GeO2 doped to 10^15 cm⁻³ with gallium, grown at 800 °C in 10^−1 bar of hydrogen with the anion chemical potential a fraction 1 of the way from the anion-poor to the anion-rich limit, and subsequently annealed at 430 °C
functional: VASP (PBEsol with hybrid band edges)
remark: hydrogen from H2 or its compound with the anion, whichever gives it the lower chemical potential
E_F at 300 K: 0.657 eV
acceptor depth: 0.178 eV
log₁₀(compensating charge density/cm⁻³): 15
common logarithm of the solubility per cubic centimeter: 17.96
dopant supersaturation: -1.25 eV

lithium-doped ZnO with a dopant concentration of 10^18.3 cm⁻³, grown at 1300 °C with anion share 1 and a hydrogen partial pressure of 10^0 bar
functional: VASP (PBEsol)
remark: hydrogen from H2 or its compound with the anion, whichever gives it the lower chemical potential
E_F at 300 K: 0.162 eV
acceptor depth: 0.234 eV
log₁₀(compensating charge density/cm⁻³): 12.85
common logarithm of the solubility per cubic centimeter: 21.48
dopant supersaturation: -1.53 eV